GdAl2Si2 (10-10) (space group P-3m1), AlSi termination above AlSi and, on the other side, Gd termination above AlSi by r2SCAN meta-GGA → averaged surface energy E_surf 1.16 J/m2, half the trace of the mean surface stress tensor (tensile positive) 0.5 N/m
HfZrN (10-10) (space group P3m1), Zr termination above N and, on the other side, Hf termination above N by r2SCAN meta-GGA → averaged surface energy E_surf 2.45 J/m2, half the trace of the mean surface stress tensor (tensile positive) 2.5 N/m
Y2Ni2O7 (3 3 1) (space group Fd-3m), O termination above O and Y3NiO4 and, on the other side, 2 O termination above O by r²SCAN+U → averaged surface energy E_surf 1.49 J/m2, half the trace of the mean surface stress tensor (tensile positive) 1.4 N/m
Sb3AsTe6 (1 0 -1) (space group P21/m), Te termination above Sb, Te and Sb and, on the other side, Te termination above As, Te and Sb by r²SCAN+rVV10 → averaged surface energy E_surf 0.25 J/m2, half the trace of the mean surface stress tensor (tensile positive) 0.2 N/m
La8GeSe3S4 (space group R-3m), (0001) surface, ending in 4 S over 4 La and, on the other side, ending in 4 La over GeSe3 by r²SCAN+rVV10 → averaged surface energy E_surf 1.46 J/m2, half the trace of the mean surface stress tensor (tensile positive) -0.6 N/m
WCo7 (10-10) (space group P-6m2), 2 Co termination above 2 Co and 2 Co and, on the other side, WCo termination above 2 Co by r2SCAN meta-GGA → averaged surface energy E_surf 2.52 J/m2, half the trace of the mean surface stress tensor (tensile positive) 2.0 N/m
Ca2Sb (1 0 3) (space group I4/mmm), Ca termination above Ca and Sb and, on the other side, Ca termination above Sb by r²SCAN+rVV10 → averaged surface energy E_surf 0.91 J/m2, half the trace of the mean surface stress tensor (tensile positive) 0.3 N/m
CuZnCr4Se8 (1 1 1) (space group F-43m), half a layer of Cr termination above Cu and, on the other side, half a layer of Cr termination above Zn by r2SCAN meta-GGA → averaged surface energy E_surf 0.78 J/m2, half the trace of the mean surface stress tensor (tensile positive) -0.3 N/m
Zr5Al3C (10-11) (space group P63/mcm), half a layer of ZrAl termination above ZrAl and ZrAl and, on the other side, half a layer of ZrAl termination above Zr by r2SCAN meta-GGA → averaged surface energy E_surf 1.98 J/m2, half the trace of the mean surface stress tensor (tensile positive) 1.0 N/m
La3SnO3 (0 0 1) (space group C2/m), O termination above La and, on the other side, Sn termination above La by r2SCAN meta-GGA → averaged surface energy E_surf 0.90 J/m2, half the trace of the mean surface stress tensor (tensile positive) 0.7 N/m
Cu2MnAl Heusler alloy (space group Fm-3m), (111) surface, ending in half a plane of Cu over Mn and, on the other side, ending in half a plane of Cu over Al by r2SCAN meta-GGA → averaged surface energy E_surf 1.87 J/m2, half the trace of the mean surface stress tensor (tensile positive) 1.4 N/m
CaIrSi3 (1 0 1) (space group I4mm), Ca termination above Si and, on the other side, Si termination above Si and Ir by r2SCAN meta-GGA → averaged surface energy E_surf 1.21 J/m2, half the trace of the mean surface stress tensor (tensile positive) 1.2 N/m
Pd8In2Se (space group P4/mmm), (100) surface, ending in Pd5Se over Pd3In2 and, on the other side, ending in Pd3In2 over Pd5Se by r2SCAN meta-GGA → averaged surface energy E_surf 1.30 J/m2, half the trace of the mean surface stress tensor (tensile positive) 1.2 N/m
SmCu2Ge2 (0 0 1) (space group I4/mmm), Sm termination above Ge and, on the other side, Ge termination above 2 Cu by r2SCAN meta-GGA → averaged surface energy E_surf 1.57 J/m2, half the trace of the mean surface stress tensor (tensile positive) -0.3 N/m
C15 HfNi2 (1 1 0), HfNi termination above Ni and, on the other side, Ni termination above HfNi by r2SCAN meta-GGA → averaged surface energy E_surf 2.39 J/m2, half the trace of the mean surface stress tensor (tensile positive) 0.7 N/m
MgPdO3 (space group R3c), (10-14) surface, ending in half a plane of O over O and Mg and, on the other side, ending in half a plane of O over O and Pd by r2SCAN meta-GGA → averaged surface energy E_surf 1.93 J/m2, half the trace of the mean surface stress tensor (tensile positive) 0.9 N/m
3R-silver nickel oxide (10-11) (space group R-3m), half a layer of O termination above Ag and, on the other side, half a layer of O termination above Ni by r2SCAN meta-GGA → averaged surface energy E_surf 1.47 J/m2, half the trace of the mean surface stress tensor (tensile positive) 1.4 N/m
Ta3B2 (1 1 0) (space group P4/mbm), Ta termination above 2 Ta and, on the other side, B termination above Ta2B2 by r2SCAN meta-GGA → averaged surface energy E_surf 3.57 J/m2, half the trace of the mean surface stress tensor (tensile positive) 3.5 N/m
Y2RhB10 (1 0 0) (space group Pbam), B termination above Rh and, on the other side, B termination above B and Y by r2SCAN meta-GGA → averaged surface energy E_surf 2.63 J/m2, half the trace of the mean surface stress tensor (tensile positive) 0.7 N/m
U4Tc7Ge6 (1 0 0) (space group Im-3m), Ge termination above U4Tc2 and, on the other side, Tc5Ge4 termination above Ge by r2SCAN meta-GGA → averaged surface energy E_surf 2.24 J/m2, half the trace of the mean surface stress tensor (tensile positive) 1.8 N/m
Mg3HfRh4 (1 0 1) (space group P4/mmm), half a layer of Rh termination above MgHf and, on the other side, half a layer of Rh termination above 2 Mg by r2SCAN meta-GGA → averaged surface energy E_surf 2.11 J/m2, half the trace of the mean surface stress tensor (tensile positive) 1.4 N/m
SrSn3Se4 (space group Cmmm), (010) surface, ending in SrSnSe2 over Sn2Se2 and, on the other side, ending in Sn2Se2 over SrSnSe2 by r²SCAN+rVV10 → averaged surface energy E_surf 0.36 J/m2, half the trace of the mean surface stress tensor (tensile positive) 0.2 N/m
Tb2Cu2In (1 1 0) (space group P4/mbm), Tb termination above 2 In and, on the other side, Cu termination above Tb2Cu2 by r2SCAN meta-GGA → averaged surface energy E_surf 1.34 J/m2, half the trace of the mean surface stress tensor (tensile positive) 1.0 N/m
SrHgPb (0001) (space group P63mc), Hg termination above Pb and, on the other side, Sr termination above Pb by r2SCAN meta-GGA → averaged surface energy E_surf 0.62 J/m2, half the trace of the mean surface stress tensor (tensile positive) -0.2 N/m
TaCrSi (11-20) (space group P-62m), Cr termination above 2 Ta and, on the other side, 2 Cr termination above 3 Si by r2SCAN meta-GGA → averaged surface energy E_surf 3.23 J/m2, half the trace of the mean surface stress tensor (tensile positive) 0.5 N/m
Zr2FePdBi2 (1 0 1) (space group I-42d), ZrBi termination above Pd and, on the other side, Pd termination above ZrBi by r2SCAN meta-GGA → averaged surface energy E_surf 1.43 J/m2, half the trace of the mean surface stress tensor (tensile positive) 1.0 N/m
Y5ScMg4 (space group P4/mmm), (001) surface, ending in Y over Mg, Y, Mg and Y and, on the other side, ending in Mg over Y and Sc by r2SCAN meta-GGA → averaged surface energy E_surf 1.00 J/m2, half the trace of the mean surface stress tensor (tensile positive) 1.2 N/m
MgV6O15 (0 0 1) (space group Cm), half a layer of O termination above VO and, on the other side, half a layer of O termination above 2 O by r2SCAN meta-GGA → averaged surface energy E_surf 0.56 J/m2, half the trace of the mean surface stress tensor (tensile positive) -0.3 N/m
HgCd2Te2Se (1 0 0) (space group Cmc21), HgSe termination above Cd and, on the other side, Cd termination above Te by r²SCAN+rVV10 → averaged surface energy E_surf 0.31 J/m2, half the trace of the mean surface stress tensor (tensile positive) 0.2 N/m
Nb2Mn3Ni (0001) (space group P63/mmc), Ni termination above Nb and, on the other side, Nb termination above 3 Mn by r2SCAN meta-GGA → averaged surface energy E_surf 2.76 J/m2, half the trace of the mean surface stress tensor (tensile positive) -0.7 N/m
MgNbPd6 (1 0 0) (space group P4/mmm), 4 Pd termination above MgNbPd2 and, on the other side, MgNbPd2 termination above 4 Pd by r2SCAN meta-GGA → averaged surface energy E_surf 1.93 J/m2, half the trace of the mean surface stress tensor (tensile positive) 1.6 N/m
YTiRuSi2 (0 0 1) (space group I-4m2), half a layer of Y termination above Si by r2SCAN meta-GGA → averaged surface energy E_surf 2.05 J/m2, half the trace of the mean surface stress tensor (tensile positive) 1.7 N/m